PBEsol ΔSCF on r²SCAN+rVV10 geometries predicts that a C atom (in C6H16NSi; bonded to 3 H and Si; one of 2 alike) of the adsorbed product of the step O-H* + SiMe3(NEt2) → O-SiMe2(NEt2)* + CH4 on OH-terminated amorphous SiO2 (4.1 OH nm⁻²) (coverage 0.69 per nm²) (remark: not checked against measurements; one small patch, and a learned potential made the glass; the surface is metastable, as it has a lower form; the product may have lower forms) has a core-level C 1s binding-energy shift (relative to C bonded to 3 H and Si in gaseous SiMe3(NEt2)) of 0.21 eV.